First-principles data

rhombohedral F2NiPt (R-3m), (11-20) facet, 4.2 Å film
functional: r2SCAN
remark: doubtful
magnetic moment: 0.57 Bohr magnetons per atom

tetragonal HfN4Zr3 (P4/mmm)
functional: r2SCAN
heat of formation: -1.93 eV per atom

MgZn2Se2Te (P21), neutral H interstitial, 24-atom cell
functional: LDA
calculated largest spacing between adjacent energy levels near the Fermi level: 1.633 eV
calculated HOMO-LUMO energy gap ΔE_HL: 0.000 eV

rhombohedral Al2In3P4Sb (R3m)
functional: LDA
remark: doubtful: it includes the strain energy of another functional's geometry
heat of formation: -0.24 eV per atom